Calculated properties

rSCAN run on Pd3Cu2Au3 [Amm2] (remark: doubtful: it includes the strain energy of another functional's geometry) finished: energy of mixing ΔE_mix (reference states: Pd3Cu5 and Pd3Au5, both in space group Cmmm) = -4.388 meV/atom